Calculated properties

Within DFT-PBEsol, CdCl2-type NiI2 [R-3m] (remark: not the ground state) is found to have a total magnetic moment per atom of 0.66 μB/atom.
tetragonal Ti2NbN3 [I4/mmm, No. 139] was studied in DFT-PBEsol, where its a equals 3.024 angstrom, its c-axis lattice parameter equals 12.78 angstrom, its crystal density equals 6.554 g/cc, its average distance from each atom to its closest neighbor equals 2.092 angstrom and its smallest interatomic separation equals 2.069 angstrom.